DFT results

Within AM05, cubic Sc-Zr-Ru-Zn compound ScZrRuZn in F-43m is found to have a DOS within ~0.2 eV of E_F of 0.718 states/eV per atom.
Within LDA, orthorhombic Ti-Ru-Al compound TiRuAl4 in Amm2 is found to have a DOS within ~0.2 eV of E_F of 0.444 states/eV per atom.
tetragonal Rh-Pd-Zn compound Rh2PdZn3 in P4/mmm (biaxial ε_∥ = +0.5%, (100) plane) was studied in HSE06, where its DOS within ~0.2 eV of E_F equals 0.291 states/eV per atom, its E_strained − E_unstrained equals 0.489 meV/atom and its mean in-plane stress σ_∥ (positive = tensile) equals 1.103 GPa.
Within r2SCAN, tetragonal Zr-Ru compound Zr5Ru3 in P4/mmm is found to have a DOS within ~0.2 eV of E_F of 0.652 states/eV per atom.